| compound | symmetry | case | theory | ionization energy [eV] |
|---|---|---|---|---|
| Ag2Al2SeS3(110) slab | No. 5 | terminated by Se over Al, from the bulk band edges | DFT-r2SCAN | 6.30 |
| AgBS2 | R3c | (11-20) surface, ending in Ag over AgS, from the bulk band edges | DFT-HSE06 | 5.68 |
| C8H14N2O9Sr(110) slab | No. 15 | terminated by a half-occupied layer of O over HN, from the bulk band edges | r2SCAN+rVV10 | 6.73 |
| Ni2TiO4 | Fd-3m | (100) surface, ending in half a plane of Ni2O4 over Ti, from the bulk band edges | r2SCAN+U | 7.01 |
| VO(S2O7)(SO4) | No. 2 | (010) surface, terminated by O over O and O, from the bulk band edges | DFT-HSE06 | 9.07 |
| ZnSeO4·H2O(111) slab | No. 15 | terminated by H over H, O, O and O, from the bulk band edges | DFT-r2SCAN | 7.92 |
| Ca2Hf3O8(100) slab | No. 12 | terminated by Ca over 4 O, from the bulk band edges | DFT-HSE06 | 5.19 |
| perovskite YTiO3 | Pnma | (001) surface, ending in 2 O over O, from the bulk band edges | DFT-r2SCAN | 2.81 |
| ZnCoPdO4(101) slab | No. 74 | terminated by Zn over 3 O, from the bulk band edges | DFT-r2SCAN | 5.73 |
| La5Si3N9(110) slab | No. 64 | terminated by a half-occupied layer of La4N4 over La, from the bulk band edges | DFT-HSE06 | 2.92 |
| SrB4S7(100) slab | No. 31 | terminated by SrS over BS2, from the bulk band edges | DFT-r2SCAN | 4.89 |
| Ca3MgTe4 | Cmmm | (241) surface, ending in Ca2Te2 (out of Ca3MgTe4) over Ca3MgTe4, from the bulk band edges | r2SCAN+rVV10 | 4.55 |
| K2NiF4-type Sr2MnO4(100) slab | - | terminated by Sr2MnO4 over Sr2MnO4, from the bulk band edges | DFT-HSE06 | 5.14 |
| europium(III) tungstate (Eu2W3O12) | No. 15 | (001) surface, terminated by O over WO, from the bulk band edges | DFT-r2SCAN | 7.61 |
| Mg4VN4 | P-1 | (221) surface, ending in N over MgVN, from the bulk band edges | DFT-r2SCAN | 3.32 |
| SrAl4O7 | Pmn21 | (100) surface, ending in SrO over Al, from the bulk band edges | DFT-HSE06 | 7.37 |
| 3R-molybdenum diselenide(0001) slab | No. 160 | terminated by Se over Mo, from the bulk band edges | DFT-HSE06 | 5.30 |
| manganese(II) phosphate (Mn3(PO4)2) | No. 14 | (10-2) surface, terminated by O over MnO, from the bulk band edges | r2SCAN+U | 6.55 |
| Ba4CaS5(10-14) slab | No. 166 | terminated by S over Ba, S and Ba, from the bulk band edges | DFT-HSE06 | 5.75 |
| CrNbF6(001) slab | No. 139 | terminated by F over CrNbF4, from the bulk band edges | r2SCAN+U | 5.04 |
| alpha-vanadyl sulfate(001) slab | No. 85 | terminated by O over 4 O, from the bulk band edges | r2SCAN+U+rVV10 | 7.08 |
| strontium gallium tantalate (Sr2GaTaO6) | No. 87 | (001) surface, terminated by Sr2O2 over GaTaO4, from the bulk band edges | DFT-r2SCAN | 4.28 |
| Ba2Cu3VS6(100) slab | No. 15 | terminated by Ba over 3 S, from the bulk band edges | DFT-r2SCAN | 4.28 |
| AgPdRhO4 | Imma | (001) surface, ending in half a plane of Ag over 2 O, from the bulk band edges | DFT-HSE06 | 5.64 |
| Zn3Mo2O9(100) slab | No. 11 | terminated by 2 O over O, Zn and Mo, from the bulk band edges | DFT-HSE06 | 8.12 |
| CaAlF5 | P21/c | (011) surface, ending in F over 2 F and Al, from the bulk band edges | DFT-HSE06 | 10.20 |
| AgGaO2 | Pna21 | (010) surface, ending in O over AgGa, from the bulk band edges | DFT-r2SCAN | 6.59 |
| C2H4LiO5P(010) slab | No. 14 | terminated by H over Li, from the bulk band edges | r2SCAN+rVV10 | 7.18 |
| La2Zn2O5(001) slab | No. 62 | terminated by 2 O over O, from the bulk band edges | DFT-r2SCAN | 4.32 |
| BaMoO3(SeO3) | No. 14 | (010) surface, terminated by a half-occupied layer of O over O, Mo, a half-occupied layer of O and Se, from the bulk band edges | DFT-r2SCAN | 8.23 |
| Ba2ZrVO6(110) slab | No. 139 | terminated by Ba2O2 over ZrVO4, from the bulk band edges | r2SCAN+U | 2.31 |
| BaZnTe2O7(010) slab | No. 40 | terminated by Ba over 2 O, from the bulk band edges | DFT-r2SCAN | 4.98 |